Calculated properties

formula & symmetry & method & remark & result \\
\hline
Sr₂CrO₅ & C2/m, monoclinic & r²SCAN+U & - & formation energy -2.56 eV/atom \\
TlLa₂I₂ & R-3m, rhombohedral & r²SCAN+rVV10 & - & formation energy -1.19 eV/atom \\
CaCuSi2 & P21/m & r²SCAN & - & surface energy of the lowest termination of the easiest face 0.89 J/m²; work function of the lowest termination of the easiest face 2.86 eV \\
CdVO₃Cl & Pnma, orthorhombic & HSE06 & - & calculated band gap 4.09 eV \\
BaSr23Zr4O32 & Cmmm & r²SCAN0 & - & calculated band gap 6.13 eV \\
Zr₄C₃O & Cmmm, orthorhombic & r²SCAN & - & density 6.74 g/cm³; energy above competing phases 6 meV/atom; cohesive energy 7.57 eV/atom; states at Fermi level 0.22 per eV per atom \\
Th₃Pd₂Si₄ & C2/m, monoclinic & r²SCAN, harmonic & - & lowest optical phonon at Γ (negative if imaginary) by r2SCAN 70 cm⁻¹; highest phonon at Γ without the LO shift by r2SCAN 402 cm⁻¹; lowest phonon among the waves that double the cell (negative if imaginary) by r2SCAN 49 cm⁻¹; most imaginary phonon (negative, or 0 if there is none) by r2SCAN 0 cm⁻¹; top of the phonon spectrum by r2SCAN 409 cm⁻¹; mean phonon frequency by r2SCAN 181 cm⁻¹ \\
CrF₃ & R-3c, rhombohedral & HSE06 & - & calculated least direct gap 5.35 eV \\
La₃AsS₃(100) surface & P2₁3, cubic & r²SCAN & on (100), N next to La, H to As and La & barrier to splitting adsorbed NH3 in r2SCAN 0.55 eV; transition-state energy for splitting NH3 in r2SCAN -0.342 eV \\
AgHf₁₄ZrO₃₂ & P1, triclinic & PBE0 & the magnetic order is undecided & largest atomic moment 0.51 μB; magnetisation 0.02 T \\
Rh₂Si & Pnma, orthorhombic & r²SCAN & - & volume 13.1 Å³/atom \\
NaBaAlH₆ & P2₁/c, monoclinic & HSE06 & - & calculated least direct gap 4.08 eV \\